First-principles data

compound, symmetry, system, functional, remark, result
In6Al2As5PSb2, Imm2, -, LDA, -, ΔE_mix vs. Amm2 In3AlP3Sb and Amm2 In3AlAs3Sb 1.468 meV atom⁻¹
Cs2PbSnBr3Cl3, Cmmm, -, PET-OMAD-S (machine-learned potential), doubtful: the cell and its end members may not have kept one structure, ΔE_mix vs. P4/mmm Cs2PbSnBr6 and P4/mmm Cs2PbSnCl6 1.487 meV atom⁻¹
α-tin(II) oxide, -, -, PBEsol, -, mean density of states in a window of roughly ±0.4 eV centred on E_F 0.049 states/eV per atom
CdHgSTe, R3m, "(11-20) surface, 4.4 Å film", HSE06, -, ionization potential (IP) 5.93 eV
hexagonal Li3P, P63/mmc, "Si substituting for P, under +2% of biaxial strain in the (0001) plane, 1 in 18", PBEsol, "doubtful: the moment doesn't fit the electron count, so bands are partly filled on this k-mesh", net spin magnetic moment per cell 0.540 μB; highest spin magnetic moment among all atomic sites 0.099 μB
TiMoC, P3m1, "point defect Mo_i^0, periodic cell with 27 atoms", PBE, -, mean density of states in a window of roughly ±0.4 eV centred on E_F 0.470 states/eV per atom
GaAl2Sb3, P3m1, -, B3LYP, -, calculated maximum gap around the Fermi energy 1.561 eV; calculated E_LUMO − E_HOMO 1.561 eV
NbZrS2Te2, P2/m, -, r2SCAN+rVV10, -, mean density of states in a window of roughly ±0.2 eV centred on E_F 0.517 states/eV per atom